r2SCAN meta-GGA run on (10-11) Ta12Cr surface (space group R-3m, no. 166), 4.6-Å-thick slab finished: average distance from each atom to its closest neighbor = 2.588 Å, separation of the film's two opposite outermost atomic planes = 3.283 Å, shortest interatomic distance d_min = 2.393 Å
r2SCAN+rVV10 run on Ge2SeTe (space group Pmc21), sheet, 4 layers finished: average distance from each atom to its closest neighbor = 2.635 Å
r2SCAN meta-GGA run on (100) MgLaY surface (space group I4mm, no. 107), 7.5-Å-thick slab finished: average distance from each atom to its closest neighbor = 3.283 Å, separation of the film's two opposite outermost atomic planes = 5.760 Å, shortest interatomic distance d_min = 3.221 Å
DFT (PBEsol) run on V3PO7, (11-20) thin film, ~8 Å thick, indexed on the ordered crystal's axes, outermost V replaced by Ti finished: average distance from each atom to its closest neighbor = 1.679 Å, out-of-plane distance between the outermost atoms = 9.233 Å, substituent–host nearest-neighbor distance in the film = 1.607 Å
DFT (PBEsol) run on WPt2Ni, (100) film, about 10 Å thick ({110} on the underlying tetragonal axes), with Mn for the outermost Ni finished: average distance from each atom to its closest neighbor = 2.659 Å, out-of-plane distance between the outermost atoms = 7.964 Å, substituent–host nearest-neighbor distance in the film = 2.762 Å
r2SCAN meta-GGA run on Sr3Cr2O8 (space group C2), (100) surface, 8.6 Å film finished: average distance from each atom to its closest neighbor = 1.872 Å, separation of the film's two opposite outermost atomic planes = 9.639 Å, shortest interatomic distance d_min = 1.602 Å
HSE06 hybrid DFT run on (001) perovskite-type CdGeO3 surface, 10.5-Å-thick slab finished: average distance from each atom to its closest neighbor = 1.935 Å, separation of the film's two opposite outermost atomic planes = 9.679 Å, shortest interatomic distance d_min = 1.774 Å
r2SCAN meta-GGA run on ScHfZn2 (space group Fm-3m), (110) surface, 9.3 Å film finished: average distance from each atom to its closest neighbor = 2.809 Å, separation of the film's two opposite outermost atomic planes = 7.125 Å, shortest interatomic distance d_min = 2.779 Å
DFT (PBEsol) run on In2Sn7 (space group P-31m), (10-11) surface, 8.5 Å film finished: average distance from each atom to its closest neighbor = 3.088 Å, separation of the film's two opposite outermost atomic planes = 6.697 Å, shortest interatomic distance d_min = 3.010 Å
r2SCAN meta-GGA run on (010) Zr2O surface (space group Pnnm, no. 58), 8.5-Å-thick slab finished: average distance from each atom to its closest neighbor = 2.240 Å, separation of the film's two opposite outermost atomic planes = 7.215 Å, shortest interatomic distance d_min = 2.186 Å
r2SCAN meta-GGA run on (010) ScHf2NiCu2Al3 surface (space group Amm2, no. 38), 16.7-Å-thick slab finished: average distance from each atom to its closest neighbor = 2.528 Å, separation of the film's two opposite outermost atomic planes = 15.34 Å, shortest interatomic distance d_min = 2.439 Å
r2SCAN meta-GGA run on (100) TiPt3 surface (space group I4/mmm, no. 139), 5.8-Å-thick slab finished: average distance from each atom to its closest neighbor = 2.699 Å, separation of the film's two opposite outermost atomic planes = 3.854 Å, shortest interatomic distance d_min = 2.664 Å
r2SCAN meta-GGA run on (010) Pd5Te surface (space group C2/m, no. 12), 11.9-Å-thick slab finished: average distance from each atom to its closest neighbor = 2.596 Å, separation of the film's two opposite outermost atomic planes = 11.24 Å, shortest interatomic distance d_min = 2.532 Å
r2SCAN meta-GGA run on (100) SnSi4C2Ge3 surface (space group Imm2, no. 44), 3.5-Å-thick slab finished: average distance from each atom to its closest neighbor = 1.990 Å, separation of the film's two opposite outermost atomic planes = 3.775 Å, shortest interatomic distance d_min = 1.772 Å
DFT (PBEsol) run on (100) K2NaNbO4 surface (space group I-4, no. 82), 5.7-Å-thick slab finished: average distance from each atom to its closest neighbor = 2.077 Å, separation of the film's two opposite outermost atomic planes = 3.439 Å, shortest interatomic distance d_min = 1.849 Å
r2SCAN meta-GGA run on (100) HfNb4N5 surface (space group I4/m, no. 87), 3.5-Å-thick slab finished: average distance from each atom to its closest neighbor = 2.070 Å, separation of the film's two opposite outermost atomic planes = 2.783 Å, shortest interatomic distance d_min = 2.027 Å